| crystal | method | elastic stiffness coefficient c33 [GPa] | elastic stiffness coefficient c44 [GPa] |
|---|---|---|---|
| ilmenite MgSnO3 | PBEsol | 227.0 | 70.84 |